W substituting for one Ni atom at a depth of 0.7 Å in Si-terminated NiSi<sub>2</sub>(111) | rev-vdW-DF2 | signed vertical distance of W above the clean slab's top atoms: -0.47 Å | off-site relaxation distance of tungsten: 0.25 Å | nearest-neighbor W–Si distance: 2.48 Å | Bader net atomic charge Q(W): -0.06 e | largest atomic displacement in the host lattice: 0.37 Å
substitutional W at the Mo site 3.1 Å below the Si-terminated (112) surface of tetragonal MoSi<sub>2</sub> | rev-vdW-DF2 | signed vertical distance of W above the clean slab's top atoms: -3.07 Å | off-site relaxation distance of tungsten: 0.00 Å | nearest-neighbor W–Si distance: 2.60 Å | nearest-neighbor W–Mo distance: 3.17 Å | Bader net atomic charge Q(W): 0.06 e | largest atomic displacement in the host lattice: 0.06 Å